Simulation summary

formula, method, work of separation [J m-2], d_min (film–substrate) [angstrom], interface dipole potential [eV]
A-type Nd2O3 (0001)/tetragonal SnO2 (100) interface, r2SCAN+rVV10, 1.44, 2.06, -1.53